First-principles data

- adsorbate-free Pd (111) facet, Si atom (in Cl3Si; bonded to 3 Cl, and to 3 Pd of the surface) of reacted Si2Cl6 (split into Cl3Si (on Pd), 2 × Cl (on Pd) and ClSi (on Pd)), coverage = 0.95/nm2: PBEsol ΔSCF on r²SCAN+rVV10 geometries (remark: its lab check passed, but had no case like this; other products may be lower) Si 2p3/2 core-level binding energy relative to E$_{F}$ (calibrated against one experimental peak) 101.07 eV
- HfSi(210) surface step from HfF$_{4}$* + H* to HfF$_{3}$* + HF* (reaction on the Si-terminated slab, bulk cell b < c < a): harmonic transition-state theory on r²SCAN+rVV10//rev-vdW-DF2 (remark: the same calculation in rev-vdW-DF2 missed its lab check on barriers) log10 of the forward rate constant in site⁻¹ s⁻¹ at 200 °C and unit coverages -11.2, log10 of the forward rate constant in site⁻¹ s⁻¹ at 300 °C and unit coverages -6.6, log10 of the forward rate constant in site⁻¹ s⁻¹ at 400 °C and unit coverages -3.5, log10(k$_{rev}$/s⁻¹) at 300 °C, per site at unit coverages 9.3
- MgZn7Se8 (F-43m), Mo on Zn's site, an ordered alloy, on the 4b site with 4 Se neighbours at a mean 2.47 Å, with the pure elements as reservoirs: hybrid DFT (HSE06) (remark: a hybrid suits this metal reservoir poorly; not checked against measurements) stable charge state q at midgap E$_{F}$ 1 e, defect formation energy of the +2 charge state for E$_{F}$ at the valence band edge 0.89 eV, defect formation energy of the +1 charge state for E$_{F}$ at the valence band edge 1.75 eV, defect formation energy of the -1 charge state for E$_{F}$ at the valence band edge 5.72 eV
- tetragonal rutile tin(IV) oxide, Mg substitutional on Sn (Mg$_{Sn}$), charge state -1, 1 unpaired electron, free-carrier scattering neglected, defect concentration 1×10²⁰ cm⁻³, directionally averaged: PBEsol (partly with r²SCAN force constants) + T-matrix and Boltzmann transport (remark: the same calculation in r2SCAN missed its lab check on dopants that give free carriers; the defect's scattering is probably a little low; leaves out scattering by the defect's spin or reorientation; the change in the bonds probably reaches beyond the atoms calculated; sensitive to a small gap between the defect's levels) κ$_{L}$ reduction at 300 K 30 %, additional thermal resistivity at 300 K 11 m K/kW
- YAG (yttrium aluminium garnet) (Ia$\bar{3}$d, no. 230), Ce substitutional on Y (Ce$_{Y}$), μ_Ce = 0 eV and μ_Y = 0 eV, referenced to the elements: r²SCAN with HSE06 band edges (remark: not checked against measurements) defect formation energy of the +1 charge state for E$_{F}$ at the valence band edge -2.54 eV, defect formation energy of the 0 charge state for E$_{F}$ at the valence band edge 0.92 eV, defect formation energy of the -1 charge state for E$_{F}$ at the valence band edge 7.01 eV, defect formation energy with E$_{F}$ halfway between the VBM and CBM 0.59 eV
- ordered GeSe$_{0.25}$S$_{0.75}$ (P$\bar{1}$, no. 2), C substitutional on Ge (C$_{Ge}$), at the 2i position of the ordered alloy, a site surrounded by 2 S and 1 Se atoms at 2.47 Å on average: r²SCAN+rVV10 with HSE06 band edges (remark: a charge may not be stable) maximum stable charge state 2 e
- ordered PbZr$_{0.5}$Ti$_{0.5}$O$_{3}$ (R3m, no. 160), Pd substitutional on Ti (Pd$_{Ti}$): hybrid DFT (HSE06) (remark: a charge may not be stable) ZPL energy for electron capture by the -1 charge state 2.04 eV, reorganization energy for electron capture by the q = -1 defect 1.31 eV, mean phonon energy E$_{ph}$ for capture of an electron by the -1 charge state 75 meV, classical NMP barrier (e⁻ capture, initial charge state -1) 0.10 eV
- α-Ga$_{2}$O$_{3}$:Hf (R-3c) with Hf_Ga on 3.12% of Ga sites, 1.3×10²¹ cm⁻³, non-SOC calculation, ordered array of neutral impurities, host at its undoped r2SCAN lattice constants: HSE06 on r²SCAN geometries (remark: this method missed its lab check) calculated E$_{g}$(charged) − E$_{g}$(neutral) for the undoped host with as many extra electrons in jellium -0.138 eV, electron optical mass in the jellium-doped pure host at equal carrier density 0.411 m_0, unscreened Drude plasma energy with the dopants replaced by jellium at the same free-electron density 2.08 eV
- 1L AgInP$_{2}$Se$_{6}$ (CuInP$_{2}$S$_{6}$ prototype), paraelectric phase, on the ferroelectric lattice: DFT (r2SCAN) (remark: not checked against measurements; it has no polar well) total energy minus that of the polar form -0.02 meV per 10-atom cell
- monoclinic hafnium(IV) oxide, Nb-Al pair (Nb$_{Hf}$–Al$_{Hf}$), charge +1, spin 1/2, about C1 symmetry, nucleus: Hf with 7 O at 2.03 to 2.28 Å, 2.28 Å from the atom with the most spin: r²SCAN on HSE06 geometries (remark: a lower, rearranged state exists; the isotropic part lacks core polarization) A$_{iso}$(¹⁷⁷Hf) -14.8 MHz, ¹⁷⁷Hf anisotropic hyperfine parameter b (A∥ = a + 2b) -0.73 MHz
- bare m-ZrO$_{2}$(001) surface, ordered monolayer of the sulfonic acid C4H10O3S (R-SO3H → RSO3* + H*, R = butyl, H* on a surface anion), 3.73 × 10¹⁴ molecules/cm², 1 per cell: r²SCAN+rVV10 on rev-vdW-DF2 geometries (remark: not checked against measurements; the surface may rebuild to a lower form) monolayer formation energy per molecule from the uncoated substrate and the vapor (negative values favorable) -3.26 eV
- In-Zn-O in the amorphous phase (In:Zn at. ratio 1:3), In atom (bonded to 6 O; to 5 O without the defect; 3.05 Å from the defect) at an O vacancy with one H 3.4 Å away (charge -1; as H on metal; the missing O was bonded to 3 In and 1 Zn; the metals nearest to the vacant site are In at 1.7 Å, Zn at 2.0 Å, Zn at 2.2 Å, Zn at 2.7 Å and Zn at 3.0 Å): HSE06 on r²SCAN geometries (remark: such values missed their lab check, which had only other elements; a learned potential made the glass; it may ionize in a larger cell; metals trap two of the electrons, and in HSE06 such forms are almost never as stable as charge +1) ¹¹⁵In C_Q 283 MHz
- layered hexagonal AlN alloyed with Ca and Sn (16.7% and 16.7% of the cation sublattice, respectively), flat layers imposed, zero pressure, one Al$_{32}$Ca$_{8}$Sn$_{8}$N$_{48}$ SQS: DFT (PBEsol) (remark: not checked against measurements) energy relative to the wurtzite phase 207.7 meV per formula unit
- N on Si's site near the interface of pseudomorphic Si0.75Ge0.25 on Si(001), distance into Si$_{0.75}$Ge$_{0.25}$ from interface 1: 0.3 Å, first coordination shell of 1 Ge and 3 Si: DFT (r2SCAN) (remark: one site in one model; shallow levels aren't counted) thermodynamically stable charge state for E$_{F}$ at the Si$_{0.75}$Ge$_{0.25}$ valence band maximum 0.00 e, stable charge state at the CBM of Si$_{0.75}$Ge$_{0.25}$ -1 e
- adsorbate-free Ir (111) facet, C atom (in C7H9; bonded to H and 2 C, and to Ir of the surface; C-C 1.49 to 1.50 Å, C-surface Ir 2.12 Å) of the adsorbed product of the step Ru(EtCp)2 → Ru(EtCp)* + EtCp*, coverage = 0.98/nm2: RPBE ΔSCF on r²SCAN+rVV10 geometries (remark: not checked against measurements; the product may have lower forms) core-level C 1s binding-energy shift (relative to C bonded to H, 2 C and Ru in gaseous Ru(EtCp)2, the lower in binding energy of 2 such, after adding the adsorbate-free surface's work function) -0.42 eV
- C replacing O near the interface of an amorphous Al$_{2}$O$_{3}$ layer on amorphous InGaZnO$_{4}$, depth in a-InGaZnO$_{4}$ = 2.8 Å, relative to interface 1: HISS (remark: one site in one model; shallow levels aren't counted; includes a wider rearrangement of the stack) charge state stable throughout the band gap of amorphous InGaZnO$_{4}$ 6 e